| Compound | Space group | System | Theory | Remark | CQ(⁹⁹Tc) [MHz] | η_EFG |
|---|---|---|---|---|---|---|
| rutile GeO2 | P42/mnm | Tc on Ge's site, charge 0, spin 3/2, about D2h symmetry, nucleus: Tc with 6 O at 1.97 to 1.98 Å, part of the defect and with the most spin | HSE06 | not checked against measurements | -16.1 | 0.61 |